{"compound": "Ir(MeCp)(chd) adsorbed on Ir(211) precovered with 7.7 CO per nm²", "system": "1.82 nm² cell, chd: 1,3-cyclohexadiene", "method": "rev-vdW-DF2", "remark": "an adsorbate's ring lies on the surface, and has nearly left its metal", "total net Bader charge summed over the adsorbate atoms [e]": 0.03, "change in surface work function after adsorption [eV]": -0.82, "highest harmonic vibrational frequency of the adsorbate [1/cm]": 3137}